Calculated properties

When MoO(acac)2(OH) adsorbed on Mo(110) (acac: acetylacetonate) is calculated with rev-vdW-DF2 (remark: some starts fell apart, so it may be short-lived), the longest Mo-O bond length within the adsorbate is 2.24 Å and the longest C-O bond length within the adsorbate is 1.41 Å.